K5AuAs2 (P6_3/mmc), recoil-free γ-ray resonance absorption by gold-197
functional: r2SCAN+rVV10
nuclear quadrupole splitting of Au: -5.97 mm/s
Vzz(Au): -56.3 ×10²¹ V/m²
EFG asymmetry parameter η at the Au site: 0.00

ScAuGe (Pnma), recoil-free γ-ray resonance absorption by gold-197
functional: DFT (r2SCAN)
nuclear quadrupole splitting of Au: -0.95 mm/s
Vzz(Au): -8.59 ×10²¹ V/m²
EFG asymmetry parameter η at the Au site: 0.53

Nb3V3Ir2 (R32), recoil-free γ-ray resonance absorption by iridium-193
functional: DFT (r2SCAN)
nuclear quadrupole splitting of Ir: -0.03 mm/s
Vzz(Ir): -0.22 ×10²¹ V/m²
EFG asymmetry parameter η at the Ir site: 0.00

Y8NiAu2 (C2/m), recoil-free γ-ray resonance absorption by gold-197
functional: DFT (r2SCAN)
nuclear quadrupole splitting of Au: -2.43 mm/s
Vzz(Au): -21.8 ×10²¹ V/m²
EFG asymmetry parameter η at the Au site: 0.57